When a sheet of 1T-PtSe2 (P-3m1) (2 layers) is calculated with PBE, the ionization potential is 4.83 eV.
We ran PBEsol on a Cd(Ga) center (site 2 of 2) in Lu₃GaO₆ (R3̄) (1-in-4 replacement) and found that its cell spin magnetic moment is 1 μB and its largest atomic spin magnetic moment is 0.093 μB.
We ran MACE-MPA-0 (machine-learned potential) on a Vac(N)[0] center (site 1 of 4) in GaAlN₂ (Cm) (in-plane biaxial strain of -3.6%, (100) orientation (parent hexagonal {0001}), 32-atom simulation cell, elemental phases as reference) and found that its formation energy E_f is 3.98 eV.
When the (100) surface of α-KHF2 (I4/mcm) (5.5 Å film) is calculated with LDA, the ionization potential is 8.93 eV.
When the (001) bcc tantalum surface (slab thickness = 11.5 Å) is calculated with AM05, the D(E) averaged from about 0.2 eV below to about 0.2 eV above EF is 1.085 states/eV per atom.
We ran LDA on cubic barium titanate (Pm3̄m) and found that its theoretical widest gap in the density of states around EF is 1.723 eV and its theoretical ε(lowest unoccupied) − ε(highest occupied) is 1.723 eV. Experiment gives it a band gap of 3.41 eV (thermal gap from high-temperature equilibrium conductivity (above 600 C), conductivity minimum vs PO2).
We ran PBE on the (110) surface of B2 ScAg (Pm-3m) (14.4 Å film) (remark: doubtful: it includes the strain energy of another functional's geometry) and found that its surface formation energy is 1.13 J/m2.
When Na₂TaNbO₆ (Fm3̄m) is calculated with HSE06@PBE, the theoretical band-gap energy is 3.80 eV.